Computed values

HSE06 predicts that C15H13BrN2O (P21) has a calculated band-gap energy of 4.2 eV.

HSE06 gives Cs2Np2O7 (C2/m) a calculated band-gap energy of 3.2 eV.

r²SCAN predicts that Y4ScSe5 (I4/mmm) has a calculated band-gap energy of 0.0 eV.

HSE06 predicts that Na3Sc2PaTe6 (C2/m) has a calculated band-gap energy of 0.0 eV.

HSE06 gives Rb2Mg3NpF12 (R-3m) a calculated band-gap energy of 4.0 eV.

r²SCAN predicts that SrYAu2Ga2 (P-3m1) has a calculated band-gap energy of 0.0 eV.

HSE06 predicts that Sr4Ti4O11 (Pmm2) has a calculated band-gap energy of 0.0 eV.

GW (G0W0 from r2SCAN) gives Bi3InO6 (R-3) a calculated band-gap energy of 3.7 eV.

r²SCAN predicts that Ca4AuZn (P4/mmm) has a calculated band-gap energy of 0.0 eV.

HSE06 gives Tl3CdMn2Cl9 (P-3m1) a calculated band-gap energy of 4.2 eV.

HSE06 gives Ba2AgPtO6 (I4/m) a calculated band-gap energy of 0.4 eV.

HSE06 gives RbAuPo (Pmma) a calculated band-gap energy of 1.3 eV.

HSE06 gives MgTiO(BO3) (P21/c) a calculated band-gap energy of 2.9 eV.

HSE06 gives RaSr2Te3 (P-3m1) a calculated band-gap energy of 2.4 eV.

HSE06 predicts that PtAuF6 (C2/c) has a calculated band-gap energy of 2.0 eV.

HSE06 predicts that Sr4PbPt4O11 (P-1) has a calculated band-gap energy of 1.8 eV.